[GGA-PBE] rhombohedral IrPd(11-20) surface [R-3m], 5.4-Å-thick slab: work function = 4.98 eV
[GGA-PBE] Al, (0001) film, about 12 Å thick, with Cu for the outermost Al (remark: doubtful): density of states within about 0.2 eV of the Fermi level = 0.329 states/eV per atom
[optB88-vdW] NiAs-type AuSn, neutral tin-site vacancy (VSn), Au-rich environment, 32 atoms per supercell (remark: doubtful: it includes the strain energy of another functional's geometry): formation energy = 1.02 eV
[GGA-PBEsol] corundum-type In2O3(0001) surface [R-3c], 4.9-Å-thick slab: mean distance to the nearest neighbour = 2.028 Å, distance between the film's outermost nuclei = 3.115 Å, shortest distance between two atoms = 1.995 Å
[GGA-PBE] monoclinic ordered Si0.5Ge0.5 [Pm], neutral germanium-site vacancy (VGe) (site 1 of 8), supercell of 32 atoms: mean outward shift of the defect site's first shell of neighbours = -0.110 Å, largest shift of a host atom = 0.419 Å
[GGA-PBEsol] AlB3N2P2 [Cm], (010) surface, 7.6 Å film: ionization energy = 4.85 eV
[GGA-PBE] Mg2Ge, (111) slab, t ≈ 11 Å, outermost Mg atoms replaced with Sn: calculated band gap = 0.00 eV
[r²SCAN] triclinic In5AlAs6 [P1], neutral arsenic-site vacancy (VAs) (site 3 of 6), 36-atom supercell, referenced to the pure elements: formation energy = 3.45 eV
[PW91] trigonal Ge2As2Te5 [P-3m1], neutral tellurium-site vacancy (VTe) (next to 3 As), supercell of 36 atoms (remark: doubtful: the moment doesn't fit the electron count, so bands are partly filled on this k-mesh): net spin moment of the cell = 1.536 μB, largest spin moment on one atom = 0.131 μB
[PET-OMAD-S (machine-learned potential)] hexagonal LuTe(11-20) surface [P6_3/mmc], 10.0-Å-thick slab: surface energy = 0.71 J/m2
[GGA-PBEsol] tetragonal Cs2SnGeBr6 [P4/mmm]: lattice constant a = 5.619 Å, lattice constant c = 11.27 Å, density = 4.372 g/cm³, mean distance to the nearest neighbour = 3.003 Å, mean distance from Br to its 2 nearest neighbours = 2.812 Å
[PET-OMAD-S (machine-learned potential)] WMoN2 [P-3m1]: shear modulus (Hill average) = 207.6 GPa, Young's modulus (Hill average) = 522.2 GPa, elastic constant C11 = 546.9 GPa, elastic constant C12 = 250.6 GPa, elastic constant C13 = 241.7 GPa, elastic constant C33 = 682.8 GPa
[MACE-MPA-0 (machine-learned potential)] WGeSi [I4mm], neutral Si vacancy, 27-atom cell, from the pure elements: formation energy = 1.27 eV
[AM05] tetragonal WMoGe2Si2 [P4mm], vanadium substituting for tungsten, 1 in every 4 substituted: density of states within about 0.4 eV of the Fermi level = 0.244 states/eV per atom
[GGA-PBEsol] LiTa2S4, neutral sulfur-site vacancy (VS) (6-fold site) in a sheet, supercell of 28 atoms: height between the outermost atoms = 9.470 Å, mean outward shift of the defect site's first shell of neighbours = -0.003 Å, largest shift of a host atom = 0.149 Å
[GGA-PBE] monoclinic ordered In0.5Al1.5O3 [Cm]: mean electron effective mass = 0.34 m_e
[GGA-PBEsol] orthorhombic Nb3N5 [Cmcm]: density = 5.726 g/cm³, mean distance to the nearest neighbour = 1.983 Å, lattice constant a = 3.866 Å, lattice constant b = 10.23 Å, lattice constant c = 10.23 Å, mean distance from Nb to its 6 nearest neighbours = 2.081 Å
[GGA-PBEsol] hexagonal CoPd(11-20) surface [P-6m2], 6.6-Å-thick slab: surface energy = 2.15 J/m2
[r²SCAN] orthorhombic ordered TiSe0.5S0.5(1 0 0) surface [Imm2], 9.9-Å-thick slab (remark: doubtful: it includes the strain energy of another functional's geometry): surface energy = 1.50 J/m2
[GGA-PBE] MgS, (001) slab, t ≈ 10 Å, outermost Mg atoms replaced with Ca: electron affinity = 1.96 eV
[GGA-PBEsol] orthorhombic Ti2SnGeO8 [Immm]: mean electronic relative permittivity = 5.879, long-wavelength refractive index (mean over directions) = 2.425
[GGA-PBE] SnPtS2Se2 [P3m1], Bi substituting for Se (site 1 of 2), 1 in 8 (remark: doubtful: it includes the strain energy of another functional's geometry): substitution energy = 1.01 eV
[r²SCAN] KO3Cl phase II [R3m], (11-20) surface, 5.7 Å film (remark: doubtful): electron affinity = 0.68 eV
[LDA] tetragonal NbP(1 1 0) surface [I4_1md], 8.2-Å-thick slab: surface energy = 2.64 J/m2
[revPBE] orthorhombic NbIrSi(0 0 1) surface [Pnma], 14.5-Å-thick slab: work function = 3.96 eV
[rSCAN] orthorhombic Ba2SnPbTi4O12 [Amm2] (remark: doubtful: it includes the strain energy of another functional's geometry): energy of mixing from BaPbTi2O6 and BaSnTi2O6 in the I4mm structure = -2.273 meV/atom
[GGA-PBE] hexagonal LaCl3(0001) surface [P6_3/m], 4.4-Å-thick slab: electron affinity = 3.70 eV
[GGA-PBEsol] orthorhombic Ga2Al2As3Sb [Pmm2]: formation energy = -0.29 eV/atom
[r2SCAN+rVV10] Cs2SnBrI5 [I4mm], neutral I-on-Sn antisite, 36-atom cell, from the pure elements (remark: doubtful: it includes the strain energy of another functional's geometry): formation energy = 3.43 eV
[GGA-PBEsol] monoclinic K5NaSb2O8 [P2] (remark: doubtful): hole mass (harmonic mean over directions) = 4.591 m_e
[rev-vdW-DF2] Hf3Zr2TiC3N3 [P31m] (remark: doubtful: it includes the strain energy of another functional's geometry): formation energy = -1.40 eV/atom
[MACE-MPA-0 (machine-learned potential)] hexagonal BaAl5O9 [P6_3/mmc], carbon substituting for oxygen (CO) (site 1 of 3), 1 in every 18 substituted: substitution energy = 8.02 eV